{"compound": "ruthenium aluminide", "space_group": "Pm-3m", "system": "ledge along [1-11] on the (110)-oriented surface, unreconstructed, one layer high, from the vicinal (5 4 -1) surface with terraces 10.9 Å wide", "method": "LDA on rescaled PBEsol geometries", "remark": "such dipoles came out smaller than the few measured ones", "step-induced dipole moment μ per edge repeat (μ > 0 lowers the work function) [D]": 0.087}
{"compound": "reaction Ti(N(CH3)2)(Cp)* → Ti(N(CH3)2)* + (Cp)* on Al-terminated γ-TiAl(110)", "method": "rev-vdW-DF2", "remark": "this method missed its lab check", "E_TS − E_IS, with the adsorbed reactant as initial state [eV]": 2.07}
{"compound": "the transition state of the gas-phase reaction Si(CH3)3(N(CH3)2) + SiF(OH)(OSiH3)2 → Si(CH3)3(OSiF(OSiH3)2) + HN(CH3)2", "system": "singlet path; second reactant: a molecular model of a silanol beside a fluoride; surface modeled: silica", "method": "ωB97X-D3(BJ)", "r_Si–N (breaking bond) [angstrom]": 1.91, "Mayer bond order of the breaking Si–N bond": 0.74, "r_H–O (breaking bond) [angstrom]": 1.67, "Mayer bond order of the breaking H–O bond": 0.11, "r_Si–O (forming bond) [angstrom]": 2.31, "Mayer bond index for the forming Si-O bond": 0.28}
{"compound": "F-terminated β-Ga₂O₃(010) (11.6 F/nm²)", "system": "reaction Ga* + 3 F* + CH4(g) → Ga vacancy + GaF2(CH3)(g) + HF(g) at a top Ga atom (originally bonded to 3 F and 2 O), 1.37 nm² cell", "method": "HSE06-D3(BJ)//r2SCAN+rVV10", "remark": "r2SCAN+rVV10 missed its lab check on which materials etch; the surface is metastable, as it has a lower form", "energy of the overall reaction per atom removed [eV]": 4.81}
{"compound": "amorphous oxide with a metal composition of In:Ga:Zn = 3:1:1", "system": "In atom (neighbours O at 2.07, 2.13, 2.17 and 2.40 Å; H at 1.82 Å; nearest metal Ga at 3.13 Å; 1.82 Å from the defect) at interstitial H (charge -1; as H on metal; nearest metals In at 1.8 Å, In at 2.2 Å, Ga at 2.6 Å, In at 2.8 Å and In at 3.4 Å)", "method": "r²SCAN", "remark": "not checked against measurements; a learned potential made the glass; usually not the lowest form at this charge; includes a lasting rearrangement of the glass; without the cell's charged background, about 0.2 eV higher per unit of positive charge; with the core hole its sign may differ", "initial-state indium 1s core-electron binding energy minus its mean value in the film without defects [eV]": 0.36, "initial-state contribution to the In 1s binding energy shift, referenced to the same atom with no defect present [eV]": -0.10}
{"compound": "monoclinic hafnia", "system": "Feᵢ center, charge 0, spin 1, about C1 symmetry, nucleus: O with 3 Hf at 2.06 to 2.18 Å, 2.52 Å from the atom with the most spin", "method": "HSE06", "¹⁷O principal hyperfine coupling constant (smallest in magnitude) [MHz]": -8.19, "intermediate-magnitude principal value of the ¹⁷O hyperfine tensor [MHz]": -8.32, "¹⁷O A-tensor eigenvalue of largest magnitude [MHz]": -15.7, "A_iso^core(¹⁷O) [MHz]": 1.38}
{"compound": "reaction Ti(N(CH3)2)2(NH3)Cl* → Ti(N(CH3)2)2Cl* + NH3* on N/Ti-terminated TiN(100)", "method": "RPBE//rev-vdW-DF2", "remark": "this method puts whole depositions too far uphill", "energy of reaction with all species adsorbed separately [eV]": 0.02}
{"compound": "gas-phase reaction Zr(OEt)4 + HF → ZrF(OEt)3 + EtOH", "method": "CCSD(T)//PBE0-D3(BJ)", "remark": "not checked against measurements; the saddle lies below the separated products; the reactants first form a complex; the barrier from the reactants' complex may be much higher", "one-step enthalpic barrier at 298 K, measured from the isolated reactants [kJ mol⁻¹]": -39.5}